## alpha-Si3N4 (P31c), point defect Ca(Si), 6c site, 4-fold coordinated by nitrogen, average site–N distance 1.74 Å
r²SCAN results
remark: this charge state isn't settled
distance between Ca and its nearest neighbor N in the -2 charge state: 2.26 angstrom
Δr(Ca) from the lattice site, q = -2: 2.06 angstrom